Relaxed structures from a DFT study of SiH2Cl2 adsorbed on Si-terminated IrSi(011) (axes b < a < c) precovered with 19.1 Ir per nm²

They can include metastable forms and reference structures, such as a clean host or a free molecule. Learned potentials proposed many of the starting structures, and made any amorphous part.

A slab (Cl2H2Ir78Si49), relaxed in rev-vdW-DF2 with the first 48 atoms held:
131
Lattice="13.176 0 0 -5.5698 11.9409 0 0 0 27.5" pbc="T T F"
Si 6.923 2.416 6
Si -0.296 2.818 6
Si 2.237 5.401 6
Si 8.194 5.803 6
Si -2.449 8.386 6
Si 3.507 8.788 6
Si 6.04 11.371 6
Si -1.179 11.774 6
Ir 0.398 0.6 6.788
Ir 4.62 2.107 6.788
Ir 8.888 3.585 6.788
Ir -0.066 5.092 6.788
Ir 4.201 6.571 6.788
Ir 8.423 8.078 6.788
Ir -0.485 9.556 6.788
Ir 3.737 11.063 6.788
Ir 6.696 0.194 7.05
Ir 10.963 1.672 7.05
Ir 2.009 3.179 7.05
Ir 6.277 4.657 7.05
Ir -2.677 6.164 7.05
Ir 1.59 7.643 7.05
Ir 5.812 9.15 7.05
Ir -3.096 10.628 7.05
Si 2.703 0.961 7.837
Si 8.66 1.364 7.837
Si 11.193 3.947 7.837
Si 3.973 4.349 7.837
Si 6.506 6.932 7.837
Si -0.713 7.334 7.837
Si 1.82 9.917 7.837
Si 7.777 10.319 7.837
Si 12.434 0.724 8.916
Si 5.215 1.126 8.916
Si 7.747 3.709 8.916
Si 0.528 4.111 8.916
Si 3.061 6.694 8.916
Si 9.018 7.096 8.916
Si -1.625 9.68 8.916
Si 4.331 10.082 8.916
Ir 10.131 0.415 9.704
Ir 1.222 1.894 9.704
Ir 5.444 3.401 9.704
Ir 9.712 4.879 9.704
Ir 0.758 6.386 9.704
Ir 5.025 7.864 9.704
Ir -3.929 9.371 9.704
Ir 0.339 10.849 9.704
Ir 7.531 1.534 9.911
Ir 7.103 5.946 9.948
Ir -1.843 7.502 9.915
Ir -2.274 11.914 9.949
Ir -1.365 3.01 10.029
Ir 2.868 4.504 10.02
Ir 2.438 8.979 10.029
Ir 6.67 10.471 10.011
Si -1.236 5.342 10.737
Si 2.573 11.312 10.725
Si 3.528 2.251 10.819
Si 9.494 2.666 10.783
Si 4.871 5.622 10.813
Si 7.333 8.222 10.819
Si 0.12 8.633 10.788
Si -4.509 11.592 10.817
Si 0.124 2.022 11.816
Si 8.6 5.075 11.762
Si 1.342 5.386 11.822
Si 3.929 7.989 11.816
Si -0.788 11.038 11.752
Si 5.155 11.355 11.818
Si 6.074 2.601 11.862
Si -3.296 8.565 11.863
Ir 6.796 0.392 12.572
Ir 10.907 1.664 12.564
Ir -2.579 6.364 12.604
Ir 1.532 7.64 12.574
Ir 2.087 3.253 12.671
Ir -0.621 4.185 12.692
Ir 5.895 9.225 12.663
Ir 3.191 10.156 12.677
Ir 8.27 2.817 12.816
Ir 6.334 4.887 12.762
Ir 3.617 5.788 12.841
Ir -1.104 8.793 12.823
Ir -3.045 10.853 12.768
Ir 4.254 1.432 12.931
Ir 8.057 7.401 12.928
Ir 7.431 11.765 12.859
Si 8.891 0.613 13.701
Si -0.472 6.588 13.706
Si 4.408 3.65 13.771
Si 8.21 9.613 13.782
Si 2.062 1.03 13.901
Si 5.862 6.999 13.896
Si 10.598 3.611 13.988
Si 1.243 9.616 13.965
Ir -0.572 11.038 14.143
Ir 8.801 5.048 14.166
Ir -0.003 2.126 14.392
Ir 3.796 8.092 14.385
Ir 11.069 0.512 15.005
Ir 1.694 6.488 15.019
Ir -0.271 4.684 15.232
Ir 3.532 10.646 15.226
Ir 6.695 2.127 15.262
Ir 2.143 3.89 15.294
Ir -2.679 8.093 15.281
Ir 5.947 9.857 15.287
Ir 6.436 4.908 15.496
Ir -2.942 10.884 15.505
Ir 3.999 5.667 15.638
Ir -5.379 11.645 15.658
Ir 8.868 1.232 16.037
Ir 4.535 3.202 16.05
Ir 4.574 0.672 16.059
Ir 11.058 2.869 16.084
Ir 10.617 5.45 16.096
Ir 8.377 6.647 16.062
Ir -0.499 7.203 16.064
Ir 5.95 7.483 16.147
Ir 1.653 8.842 16.072
Ir 8.331 9.176 16.064
Ir 1.229 11.403 16.08
Ir 2.147 1.514 16.151
Ir -0.815 9.754 16.392
Ir 8.571 3.845 16.469
H 9.314 0.649 18.513
Cl 11.715 2.282 18.831
Cl 8.501 3.4 18.997
Si 9.784 1.782 19.358
H 9.759 1.578 20.826

A slab (Cl2H2Ir78Si49), relaxed in rev-vdW-DF2 with the first 48 atoms held:
131
Lattice="13.176 0 0 -5.5698 11.9409 0 0 0 27.5" pbc="T T F"
Si 6.923 2.416 6
Si -0.296 2.818 6
Si 2.237 5.401 6
Si 8.194 5.803 6
Si -2.449 8.386 6
Si 3.507 8.788 6
Si 6.04 11.371 6
Si -1.179 11.774 6
Ir 0.398 0.6 6.788
Ir 4.62 2.107 6.788
Ir 8.888 3.585 6.788
Ir -0.066 5.092 6.788
Ir 4.201 6.571 6.788
Ir 8.423 8.078 6.788
Ir -0.485 9.556 6.788
Ir 3.737 11.063 6.788
Ir 6.696 0.194 7.05
Ir 10.963 1.672 7.05
Ir 2.009 3.179 7.05
Ir 6.277 4.657 7.05
Ir -2.677 6.164 7.05
Ir 1.59 7.643 7.05
Ir 5.812 9.15 7.05
Ir -3.096 10.628 7.05
Si 2.703 0.961 7.837
Si 8.66 1.364 7.837
Si 11.193 3.947 7.837
Si 3.973 4.349 7.837
Si 6.506 6.932 7.837
Si -0.713 7.334 7.837
Si 1.82 9.917 7.837
Si 7.777 10.319 7.837
Si 12.434 0.724 8.916
Si 5.215 1.126 8.916
Si 7.747 3.709 8.916
Si 0.528 4.111 8.916
Si 3.061 6.694 8.916
Si 9.018 7.096 8.916
Si -1.625 9.68 8.916
Si 4.331 10.082 8.916
Ir 10.131 0.415 9.704
Ir 1.222 1.894 9.704
Ir 5.444 3.401 9.704
Ir 9.712 4.879 9.704
Ir 0.758 6.386 9.704
Ir 5.025 7.864 9.704
Ir -3.929 9.371 9.704
Ir 0.339 10.849 9.704
Ir 7.534 1.53 9.91
Ir 7.105 5.956 9.944
Ir -1.851 7.498 9.913
Ir -1.366 3.006 10.023
Ir 2.868 4.514 10.002
Ir 2.434 8.965 10.022
Ir 6.667 10.467 10.048
Ir -2.265 11.919 9.977
Si -1.245 5.343 10.734
Si 2.594 11.285 10.697
Si 3.526 2.27 10.759
Si 9.496 2.672 10.755
Si 4.868 5.633 10.787
Si 0.104 8.624 10.796
Si -4.489 11.573 10.814
Si 7.322 8.22 10.854
Si 0.093 1.992 11.807
Si 6.066 2.562 11.831
Si 8.599 5.093 11.751
Si 1.331 5.366 11.804
Si 3.942 7.977 11.82
Si -0.81 10.981 11.786
Si 5.128 11.311 11.82
Si -3.316 8.564 11.881
Ir 6.747 0.33 12.483
Ir 10.887 1.635 12.534
Ir 2.076 3.205 12.595
Ir -2.583 6.387 12.624
Ir 1.528 7.615 12.558
Ir -0.622 4.175 12.678
Ir 6.323 4.845 12.684
Ir 3.147 10.133 12.692
Ir 8.271 2.782 12.758
Ir 3.593 5.764 12.805
Ir 5.862 9.216 12.754
Ir -3.058 10.822 12.823
Ir 7.397 11.728 12.807
Ir 4.229 1.386 12.857
Ir -1.083 8.801 12.879
Ir 8.025 7.372 12.971
Si 8.864 0.554 13.617
Si 4.381 3.605 13.743
Si -0.428 6.534 13.666
Si 2.017 1.024 13.83
Si 8.165 9.597 13.802
Si 1.158 9.589 13.938
Si 10.602 3.588 13.954
Si 5.844 6.888 13.953
Ir 8.788 4.985 14.142
Ir -0.596 11.093 14.261
Ir -0.084 2.072 14.386
Ir 3.769 8.057 14.382
Ir 10.955 0.495 14.989
Ir 6.245 1.617 15.018
Ir 1.737 6.394 15.001
Ir 2.088 3.825 15.202
Ir -0.302 4.636 15.245
Ir -2.746 8.051 15.235
Ir 3.428 10.641 15.252
Ir 6.446 4.238 15.371
Ir 5.807 9.794 15.408
Ir 4.148 5.51 15.5
Ir -3.025 10.786 15.566
Ir 7.679 11.551 15.559
Ir 8.645 1.366 15.84
Ir 4.31 2.943 16.032
Ir 8.218 6.579 15.959
Ir -0.511 7.149 15.983
Ir 1.608 8.79 16.024
Ir 2.008 1.428 16.088
Ir 10.95 2.847 16.059
Ir 10.585 5.503 16.069
Ir 8.25 9.124 16.076
Ir 5.87 7.384 16.193
Ir 1.195 11.339 16.273
Ir 4.372 0.402 16.381
Ir -0.86 9.656 16.428
Ir 8.613 3.961 16.551
H 9.105 0.663 18.555
Cl 11.6 2.152 18.816
Cl 8.474 3.465 19.03
Si 9.658 1.762 19.381
H 9.635 1.577 20.851

A slab (Cl2H2Ir78Si49), relaxed in rev-vdW-DF2 with the first 48 atoms held:
131
Lattice="13.176 0 0 -5.5698 11.9409 0 0 0 27.5" pbc="T T F"
Si 6.923 2.416 6
Si -0.296 2.818 6
Si 2.237 5.401 6
Si 8.194 5.803 6
Si -2.449 8.386 6
Si 3.507 8.788 6
Si 6.04 11.371 6
Si -1.179 11.774 6
Ir 0.398 0.6 6.788
Ir 4.62 2.107 6.788
Ir 8.888 3.585 6.788
Ir -0.066 5.092 6.788
Ir 4.201 6.571 6.788
Ir 8.423 8.078 6.788
Ir -0.485 9.556 6.788
Ir 3.737 11.063 6.788
Ir 6.696 0.194 7.05
Ir 10.963 1.672 7.05
Ir 2.009 3.179 7.05
Ir 6.277 4.657 7.05
Ir -2.677 6.164 7.05
Ir 1.59 7.643 7.05
Ir 5.812 9.15 7.05
Ir -3.096 10.628 7.05
Si 2.703 0.961 7.837
Si 8.66 1.364 7.837
Si 11.193 3.947 7.837
Si 3.973 4.349 7.837
Si 6.506 6.932 7.837
Si -0.713 7.334 7.837
Si 1.82 9.917 7.837
Si 7.777 10.319 7.837
Si 12.434 0.724 8.916
Si 5.215 1.126 8.916
Si 7.747 3.709 8.916
Si 0.528 4.111 8.916
Si 3.061 6.694 8.916
Si 9.018 7.096 8.916
Si -1.625 9.68 8.916
Si 4.331 10.082 8.916
Ir 10.131 0.415 9.704
Ir 1.222 1.894 9.704
Ir 5.444 3.401 9.704
Ir 9.712 4.879 9.704
Ir 0.758 6.386 9.704
Ir 5.025 7.864 9.704
Ir -3.929 9.371 9.704
Ir 0.339 10.849 9.704
Ir 7.53 1.534 9.912
Ir 7.102 5.946 9.948
Ir -1.844 7.503 9.916
Ir -2.272 11.915 9.948
Ir -1.365 3.009 10.027
Ir 2.867 4.503 10.02
Ir 2.437 8.978 10.03
Ir 6.67 10.472 10.019
Si -1.236 5.342 10.732
Si 2.573 11.31 10.725
Si 3.53 2.251 10.82
Si 9.493 2.667 10.777
Si 4.871 5.622 10.81
Si 7.333 8.221 10.821
Si 0.12 8.633 10.787
Si -4.503 11.592 10.81
Si 0.123 2.017 11.814
Si 8.597 5.077 11.762
Si 1.341 5.383 11.82
Si 3.927 7.988 11.815
Si -0.787 11.037 11.755
Si 5.148 11.348 11.817
Si 6.073 2.601 11.862
Si -3.297 8.565 11.864
Ir 6.789 0.393 12.573
Ir 10.903 1.661 12.557
Ir -2.582 6.362 12.602
Ir 1.531 7.636 12.574
Ir 2.086 3.25 12.671
Ir -0.62 4.184 12.684
Ir 5.891 9.221 12.672
Ir 3.185 10.155 12.682
Ir 8.273 2.816 12.811
Ir 6.334 4.884 12.761
Ir 3.617 5.787 12.836
Ir -1.104 8.789 12.821
Ir -3.044 10.853 12.764
Ir 7.423 11.755 12.837
Ir 4.254 1.431 12.935
Ir 8.059 7.403 12.931
Si 8.894 0.6 13.684
Si -0.474 6.578 13.703
Si 4.402 3.652 13.773
Si 8.208 9.617 13.785
Si 2.055 1.028 13.891
Si 5.852 6.997 13.878
Si 10.597 3.62 13.962
Si 1.241 9.604 13.973
Ir -0.572 11.029 14.149
Ir 8.8 5.046 14.171
Ir -0.021 2.11 14.383
Ir 3.78 8.081 14.389
Ir 11.05 0.5 15.001
Ir 1.683 6.467 15.017
Ir 6.649 2.064 15.223
Ir -0.292 4.661 15.233
Ir 3.504 10.639 15.239
Ir 2.122 3.866 15.301
Ir -2.703 8.069 15.278
Ir 5.914 9.835 15.298
Ir 6.421 4.875 15.492
Ir -2.96 10.852 15.496
Ir 3.986 5.638 15.631
Ir -5.401 11.615 15.63
Ir 8.847 1.238 16.007
Ir 4.516 3.171 16.047
Ir 4.54 0.64 16.072
Ir 2.115 1.482 16.145
Ir 11.008 2.852 16.064
Ir 10.605 5.421 16.119
Ir 8.362 6.623 16.078
Ir -0.516 7.183 16.056
Ir 5.934 7.45 16.135
Ir 1.636 8.822 16.077
Ir 8.304 9.152 16.063
Ir 1.207 11.386 16.107
Ir -0.835 9.73 16.391
Ir 8.546 3.833 16.465
Cl 8.279 3.313 18.975
H 8.024 6.212 19.008
Cl -2.408 5.495 19.699
Si 8.75 5.193 19.801
H 8.349 5.081 21.223

A slab (Cl2H2Ir78Si49), relaxed in rev-vdW-DF2 with the first 48 atoms held:
131
Lattice="13.176 0 0 -5.5698 11.9409 0 0 0 27.5" pbc="T T F"
Si 6.923 2.416 6
Si -0.296 2.818 6
Si 2.237 5.401 6
Si 8.194 5.803 6
Si -2.449 8.386 6
Si 3.507 8.788 6
Si 6.04 11.371 6
Si -1.179 11.774 6
Ir 0.398 0.6 6.788
Ir 4.62 2.107 6.788
Ir 8.888 3.585 6.788
Ir -0.066 5.092 6.788
Ir 4.201 6.571 6.788
Ir 8.423 8.078 6.788
Ir -0.485 9.556 6.788
Ir 3.737 11.063 6.788
Ir 6.696 0.194 7.05
Ir 10.963 1.672 7.05
Ir 2.009 3.179 7.05
Ir 6.277 4.657 7.05
Ir -2.677 6.164 7.05
Ir 1.59 7.643 7.05
Ir 5.812 9.15 7.05
Ir -3.096 10.628 7.05
Si 2.703 0.961 7.837
Si 8.66 1.364 7.837
Si 11.193 3.947 7.837
Si 3.973 4.349 7.837
Si 6.506 6.932 7.837
Si -0.713 7.334 7.837
Si 1.82 9.917 7.837
Si 7.777 10.319 7.837
Si 12.434 0.724 8.916
Si 5.215 1.126 8.916
Si 7.747 3.709 8.916
Si 0.528 4.111 8.916
Si 3.061 6.694 8.916
Si 9.018 7.096 8.916
Si -1.625 9.68 8.916
Si 4.331 10.082 8.916
Ir 10.131 0.415 9.704
Ir 1.222 1.894 9.704
Ir 5.444 3.401 9.704
Ir 9.712 4.879 9.704
Ir 0.758 6.386 9.704
Ir 5.025 7.864 9.704
Ir -3.929 9.371 9.704
Ir 0.339 10.849 9.704
Ir 7.522 1.528 9.914
Ir -1.839 7.5 9.91
Ir -2.267 11.927 9.943
Ir -1.369 2.994 10.022
Ir 2.863 4.497 10.049
Ir 7.108 5.948 9.975
Ir 2.437 8.975 10.022
Ir 6.67 10.483 10.003
Si -1.209 5.313 10.698
Si 2.559 11.312 10.73
Si 9.478 2.654 10.795
Si 4.885 5.603 10.811
Si 7.329 8.239 10.759
Si 0.123 8.641 10.753
Si -4.505 11.604 10.783
Si 3.518 2.25 10.851
Si 0.134 2.005 11.819
Si 8.563 5.009 11.785
Si 1.322 5.336 11.82
Si 3.895 7.957 11.807
Si -3.308 8.529 11.831
Si -0.774 11.061 11.752
Si 5.133 11.333 11.803
Si 6.057 2.59 11.88
Ir -2.626 6.298 12.484
Ir 1.511 7.603 12.533
Ir 6.789 0.408 12.62
Ir 10.898 1.641 12.556
Ir 5.878 9.171 12.596
Ir -0.657 4.161 12.696
Ir 3.183 10.143 12.672
Ir -3.049 10.813 12.68
Ir 2.057 3.24 12.755
Ir 6.316 4.85 12.817
Ir 3.59 5.749 12.799
Ir -1.103 8.749 12.757
Ir 7.395 11.73 12.798
Ir 8.287 2.825 12.875
Ir 8.032 7.354 12.856
Ir 4.223 1.398 12.964
Si -0.51 6.52 13.62
Si 8.939 0.56 13.671
Si 8.182 9.573 13.741
Si 4.363 3.623 13.798
Si 5.82 6.99 13.828
Si 2.035 0.917 13.937
Si 10.533 3.608 13.944
Si 1.229 9.566 13.933
Ir -0.589 10.95 14.15
Ir 8.781 5.114 14.26
Ir -0.042 2.078 14.381
Ir 3.714 8.036 14.383
Ir 11.101 0.414 14.998
Ir 1.578 6.463 14.993
Ir -3.127 7.579 15.019
Ir 6.626 2.072 15.241
Ir 5.882 9.787 15.206
Ir 3.488 10.59 15.245
Ir -0.379 4.662 15.257
Ir 1.999 3.814 15.408
Ir -2.929 10.2 15.362
Ir 3.871 5.572 15.547
Ir -5.234 11.467 15.491
Ir 6.346 4.803 15.556
Ir -0.728 7.322 15.843
Ir 4.421 0.606 15.965
Ir 8.856 1.163 15.991
Ir 10.978 2.807 16.029
Ir 1.542 8.813 16.044
Ir 8.107 8.901 16.028
Ir 4.443 3.148 16.073
Ir 5.806 7.387 16.086
Ir 1.21 11.452 16.088
Ir 2.066 1.399 16.178
Ir 10.562 5.359 16.275
Ir 8.508 3.674 16.423
Ir 8.17 6.362 16.376
Ir -0.776 9.924 16.566
H -3.196 11.365 18.74
Cl -1.132 9.317 18.951
H 4.708 0.27 19.185
Si -1.921 11.221 19.474
Cl -2.278 11.141 21.494

A slab (Cl2H2Ir78Si49), relaxed in rev-vdW-DF2 with the first 48 atoms held:
131
Lattice="13.176 0 0 -5.5698 11.9409 0 0 0 27.5" pbc="T T F"
Si 6.923 2.416 6
Si -0.296 2.818 6
Si 2.237 5.401 6
Si 8.194 5.803 6
Si -2.449 8.386 6
Si 3.507 8.788 6
Si 6.04 11.371 6
Si -1.179 11.774 6
Ir 0.398 0.6 6.788
Ir 4.62 2.107 6.788
Ir 8.888 3.585 6.788
Ir -0.066 5.092 6.788
Ir 4.201 6.571 6.788
Ir 8.423 8.078 6.788
Ir -0.485 9.556 6.788
Ir 3.737 11.063 6.788
Ir 6.696 0.194 7.05
Ir 10.963 1.672 7.05
Ir 2.009 3.179 7.05
Ir 6.277 4.657 7.05
Ir -2.677 6.164 7.05
Ir 1.59 7.643 7.05
Ir 5.812 9.15 7.05
Ir -3.096 10.628 7.05
Si 2.703 0.961 7.837
Si 8.66 1.364 7.837
Si 11.193 3.947 7.837
Si 3.973 4.349 7.837
Si 6.506 6.932 7.837
Si -0.713 7.334 7.837
Si 1.82 9.917 7.837
Si 7.777 10.319 7.837
Si 12.434 0.724 8.916
Si 5.215 1.126 8.916
Si 7.747 3.709 8.916
Si 0.528 4.111 8.916
Si 3.061 6.694 8.916
Si 9.018 7.096 8.916
Si -1.625 9.68 8.916
Si 4.331 10.082 8.916
Ir 10.131 0.415 9.704
Ir 1.222 1.894 9.704
Ir 5.444 3.401 9.704
Ir 9.712 4.879 9.704
Ir 0.758 6.386 9.704
Ir 5.025 7.864 9.704
Ir -3.929 9.371 9.704
Ir 0.339 10.849 9.704
Ir 7.529 1.532 9.915
Ir 7.099 5.944 9.95
Ir -1.843 7.504 9.91
Ir -2.27 11.916 9.948
Ir -1.366 3.007 10.03
Ir 2.867 4.5 10.012
Ir 2.439 8.98 10.027
Ir 6.67 10.475 10.023
Si -1.23 5.341 10.723
Si 2.565 11.312 10.736
Si 3.53 2.25 10.82
Si 9.491 2.662 10.788
Si 4.865 5.621 10.814
Si 7.331 8.222 10.82
Si 0.121 8.636 10.777
Si -4.5 11.592 10.81
Si 0.123 2.016 11.815
Si 8.583 5.065 11.753
Si 1.349 5.376 11.816
Si 3.927 7.989 11.815
Si -0.775 11.044 11.762
Si 5.141 11.353 11.822
Si 6.076 2.593 11.863
Si -3.302 8.57 11.861
Ir 6.79 0.393 12.604
Ir 10.902 1.666 12.574
Ir -2.584 6.362 12.569
Ir 1.534 7.627 12.553
Ir 2.089 3.251 12.666
Ir -0.619 4.183 12.678
Ir 5.886 9.222 12.675
Ir 3.178 10.153 12.689
Ir 8.268 2.82 12.825
Ir 6.327 4.88 12.768
Ir -1.101 8.783 12.809
Ir -3.041 10.854 12.76
Ir 7.417 11.754 12.834
Ir 4.252 1.428 12.931
Ir 3.627 5.79 12.853
Ir 8.055 7.403 12.934
Si 8.896 0.612 13.705
Si -0.48 6.57 13.682
Si 4.402 3.642 13.781
Si 8.209 9.62 13.776
Si 2.053 1.025 13.891
Si 5.859 6.997 13.897
Si 10.611 3.639 13.968
Si 1.218 9.573 13.976
Ir 8.8 5.066 14.147
Ir -0.576 11.013 14.166
Ir -0.018 2.112 14.383
Ir 3.79 8.089 14.39
Ir 11.056 0.509 15.018
Ir 1.685 6.469 14.995
Ir -0.285 4.668 15.23
Ir -2.712 8.07 15.237
Ir 3.514 10.647 15.234
Ir 6.681 2.107 15.278
Ir 2.128 3.873 15.292
Ir 5.927 9.851 15.298
Ir 6.418 4.899 15.502
Ir -2.951 10.863 15.492
Ir -5.387 11.622 15.63
Ir 3.98 5.66 15.654
Ir -0.519 7.208 15.999
Ir 4.557 0.666 16.063
Ir 8.865 1.227 16.065
Ir 2.131 1.495 16.145
Ir 11.014 2.864 16.074
Ir 4.516 3.194 16.061
Ir 10.593 5.426 16.091
Ir 8.359 6.623 16.072
Ir 5.933 7.471 16.15
Ir 1.664 8.829 16.072
Ir 8.316 9.155 16.053
Ir 1.229 11.413 16.112
Ir 8.547 3.777 16.393
Ir -0.823 9.794 16.45
Cl 2.379 8.378 18.845
Cl -0.898 9.276 19.015
H 1.371 11.109 19.076
Si 1.05 9.764 19.604
H 1.051 9.622 21.078
